DFT results

| compound | system | theory | shortest Cl-Ni distance (adsorbate Cl, surface Ni) [Å] |
|---|---|---|---|
| atomic Cl adsorbed on Ni-terminated δ-Ni2Si(100) (axes b < a < c) precovered with 5.7 Cl per nm² | in-plane cell area 1.05 nm² | rev-vdW-DF2 | 2.22 |